DFT results

r2SCAN with HSE06 band edges run on half-Heusler NbRuSb (F-43m, No. 216), V_Sb, growth conditions giving the lowest defect formation energy finished: formation energy in the +1 charge state with the Fermi level at the valence band maximum = 4.03 eV